## Ca2RhO3 (Immm)
DFT (r2SCAN) results
local magnetic moment on Rh: 0.61 μB

## Zr$_{3}$NbCo$_{8}$ (R3m)
DFT (r2SCAN) results
local magnetic moment on Nb: 0.15 μB

## PdCr$_{2}$Ta$_{4}$Se$_{12}$ (C2/m)
r2SCAN+rVV10 results
local magnetic moment on Cr: 2.71 μB

## CsIrHF$_{6}$ (P1)
DFT (r2SCAN) results
local magnetic moment on Ir: 0.48 μB

## RbAm(CO3)2 (C2/c)
DFT (r2SCAN) results
local magnetic moment on Am: 5.52 μB

## FeCo$_{3}$Ga$_{2}$ (P4/mmm)
DFT (r2SCAN) results
local magnetic moment on Fe: 3.07 μB

## Zr$_{6}$In$_{2}$N (Fm-3m)
DFT (r2SCAN) results
local magnetic moment on Zr: 0.06 μB

## VRh3Pt12 (P4/mmm)
DFT (r2SCAN) results
local magnetic moment on V: -1.50 μB

## Cr$_{2}$VO$_{5}$ (I4$_{1}$/amd)
r2SCAN+U results
local magnetic moment on Cr: 2.51 μB
local magnetic moment on V: 0.78 μB

## PbNiMo$_{2}$O$_{8}$ (P-3m1)
r2SCAN+U results
local magnetic moment on Ni: 1.72 μB

## C$_{28}$H$_{20}$CuN$_{6}$O$_{8}$S$_{2}$ (P-1)
r2SCAN+rVV10 results
local magnetic moment on Cu: 0.65 μB

## LiV$_{2}$Br$_{6}$ (P-31m)
r2SCAN+U+rVV10 results
local magnetic moment on V: 2.26 μB
local magnetic moment on Br: -0.03 μB

## BiCmI6 (C2)
r2SCAN+rVV10 results
local magnetic moment on Cm: 6.83 μB

## CuHgH$_{2}$F$_{8}$ (P-1)
r2SCAN+rVV10 results
local magnetic moment on Cu: 0.15 μB

## Mn$_{2}$Te$_{2}$S (R-3m)
r2SCAN+rVV10 results
local magnetic moment on Mn: 4.03 μB
local magnetic moment on Te: -0.19 μB
local magnetic moment on S: 0.05 μB

## Ra$_{2}$AmB$_{6}$O$_{12}$ (R-3)
DFT (r2SCAN) results
local magnetic moment on Am: 6.27 μB

## SrCuZnF$_{6}$ (C2)
DFT (r2SCAN) results
local magnetic moment on Cu: 0.77 μB

## SrNiUSe$_{3}$ (Cmcm)
DFT (r2SCAN) results
local magnetic moment on Ni: -0.42 μB
local magnetic moment on U: 2.22 μB

## C7H5FeNO5 (P21/c)
r2SCAN+rVV10 results
local magnetic moment on Fe: 3.51 μB

## Sc10Sn3Te3 (P-62m)
DFT (r2SCAN) results
local magnetic moment on Sn: -0.03 μB

## Fe2Pd6Ag (C2/m)
DFT (r2SCAN) results
local magnetic moment on Fe: 3.41 μB

## VCr14Mn (Cmmm)
DFT (r2SCAN) results
local magnetic moment on V: 1.77 μB
local magnetic moment on Mn: 3.11 μB

## K$_{4}$Ce$_{3}$ThS$_{8}$ (R-3m)
r2SCAN+rVV10 results
local magnetic moment on Ce: 1.06 μB
local magnetic moment on Th: 0.04 μB

## PuI$_{2}$Cl (Immm)
r2SCAN+rVV10 results
local magnetic moment on Pu: 4.75 μB
local magnetic moment on I: -0.05 μB

## Li$_{2}$MnRh$_{3}$O$_{8}$ (R-3m)
r2SCAN+U results
local magnetic moment on Mn: 2.78 μB
local magnetic moment on Rh: -0.19 μB

## Sc$_{2}$CoPt (P4/mmm)
DFT (r2SCAN) results
local magnetic moment on Sc: -0.18 μB
local magnetic moment on Co: 1.42 μB
local magnetic moment on Pt: 0.05 μB

## Au$_{2}$VBr$_{6}$ (C2/c)
r2SCAN+U+rVV10 results
local magnetic moment on Au: -0.03 μB
local magnetic moment on V: 1.34 μB

## BaFeMo2O8 (C2/m)
r2SCAN+U results
local magnetic moment on Fe: 3.48 μB

## KCrGeSe$_{3}$ (P2$_{1}$/m)
r2SCAN+rVV10 results
local magnetic moment on Cr: 2.92 μB

## Fe$_{3}$Ir (I4/mmm)
DFT (r2SCAN) results
local magnetic moment on Ir: 0.73 μB

## Rb$_{3}$Ac$_{3}$PaSe$_{8}$ (R-3m)
r2SCAN+rVV10 results
local magnetic moment on Pa: 0.98 μB

## Sc8BiSb5 (I-4)
DFT (r2SCAN) results
local magnetic moment on Bi: -0.05 μB